First-principles data

Calculations on L12 AuFe3 with PBEsol (remark: doubtful) yield an average band velocity magnitude at E_F of 3.405 10⁵ m/s.
With MACE-MPA-0 (machine-learned potential), we obtain for NbNF (space group Cmmm) a K_0 of 126 GPa.